Formula & System & Theory & O-H bond distance (most positive H) [Å] & Vibrational ZPE [kJ/mol] & Hf coordination number \\
\hline
[Hf(C$_{2}$H$_{4}$NO$_{2}$)$_{2}$(OH)$_{4}$]²⁻ anion in water & pentagonal bipyramidal, singlet, ligand bound by 2 amine N and 1 carboxyl O; ligand, in any protonation state: glycinate & B3LYP-D4/C-PCM with no outer waters & 0.966 & 499.3 & 7 \\